Calculated properties

KAg7Cd16Ga8S32 [Cm], spin-unpolarized | r²SCANh | volume 23.7 Å³ per atom
La3MnGaSe7 [P63] | r²SCAN+rVV10 | formation enthalpy -1.81 eV atom⁻¹
Os4Ir28Be16Ga16C [I4mm], spin-unpolarized | r²SCAN | formation enthalpy -0.42 eV atom⁻¹
ZrTaN2 [P4/mmm] | r²SCAN+rVV10 | mass density 11.12 g/cc | signed distance to the hull of all other phases (positive above) 214 meV per atom | cohesive energy per atom 7.50 eV atom⁻¹ | density of states at the Fermi level 0.39 per eV per atom
Pr3CuSi3 [Imm2] | r²SCAN+rVV10 (remark: 4f moments left out; the magnetic order is undecided) | magnetic moment per atom 0.00 μB/atom
HoGaGe [P63/mmc] | r²SCAN | volume 20.1 Å³ per atom
β-bismuth iron oxide [Pnma] | r²SCAN+U (remark: with spin-orbit coupling) | signed distance to the hull of all other phases (positive above) 36 meV per atom
silicon monoselenide [Cmc21] | an optimally tuned hybrid with spin-orbit coupling | calculated band-gap energy 1.29 eV
Gd3CuO6 [P-1] | r²SCANh | E_g (r2SCANh) 1.77 eV | minimum direct gap minus fundamental gap from r2SCANh 0.34 eV
fluorite-type cobalt disilicide [Fm-3m], (331) surface plane, spin-unpolarized | PBEsol | surface formation energy 1.93 J/m^2
Cs2Mg3SnP4 [Cm], (001) surface plane | r²SCAN (remark: may be polar) | surface formation energy 0.41 J/m^2
CrCd4In7Sn4As16 [I-4] | r²SCANh | maximum local magnetic moment 3.25 Bohr magnetons | saturation magnetization 0.04 T
Ta4Al2C [Fd-3m], (111) surface plane | r²SCAN | adsorption energy E_ads of H at the r2SCAN level -1.291 eV
Th4OsSe3 [P2/c] | r²SCAN+rVV10 (remark: another defect is cheaper) | E_form of the lowest-energy stoichiometric antisite pair 8.24 eV
Sr2BN2F [Pnma] | HSE06 | calculated band-gap energy 3.74 eV
Ti5Sb3N [P63/mcm] | r²SCAN (remark: the magnetic order is undecided) | magnetic moment per atom 0.06 μB/atom
calcium metatantalate [Pnma] | r²SCAN | mass density 7.41 g/cc | signed distance to the hull of all other phases (positive above) -29 meV per atom | cohesive energy per atom 7.18 eV atom⁻¹
Ba3FeTa2O9 [P-3m1], (10-12) surface plane | r²SCAN | surface formation energy 1.11 J/m^2
K16Na16TiO3(TeO3)15 [P3] | r²SCAN | mass density 3.66 g/cc | signed distance to the hull of all other phases (positive above) 59 meV per atom | cohesive energy per atom 3.78 eV atom⁻¹
Cu2ZnIn2S5 [Cm] | the study of doping limits (r²SCAN, against HSE06's band edges) | n-type Fermi-level pinning position below the conduction band edge 0.195 eV | p-type dopability limit above the valence band edge 0.11 eV
MoIr3 [P63/mmc], (0001) surface plane | r²SCAN | surface formation energy 2.72 J/m^2
La24Al7MoO48 [Cm] | HSE06 | calculated band-gap energy 1.78 eV
hexagonal tripotassium bismuthide [P63/mmc] | optB86b-vdW | mass density 3.08 g/cc | signed distance to the hull of all other phases (positive above) -97 meV per atom [experiment: density 2.98 g/cm³ (hexagonal, calculated density)]
ilmenite-type MgMnO3 | r²SCAN+rVV10 | mass density 4.43 g/cc | signed distance to the hull of all other phases (positive above) -11 meV per atom | cohesive energy per atom 5.28 eV atom⁻¹